Crystal, Symmetry, Case, Functional, "Em (Cu_i, lowest-barrier path, MLIP) [eV]"
Ca₃Mg₂₁Mn₄O₃₂, "Cmmm, no. 65", "ion: Cu, by: interstitial, directions: 1", a learned potential (on structures that it relaxed and DFT didn't), 4.84
pyrochlore Cd₂Ta₂O₇, -, "ion: Cu, by: interstitial, directions: 1", a learned potential (on structures that it relaxed and DFT didn't), 1.68
Mg₂Ge₃O₈, "P4₃32, no. 212", "ion: Cu, by: interstitial, directions: 1", a learned potential (on structures that it relaxed and DFT didn't), 2.73
NaBaScWO₆, "F4̄3m, no. 216", "ion: Cu, by: interstitial, directions: 1", a learned potential (on structures that it relaxed and DFT didn't), 2.60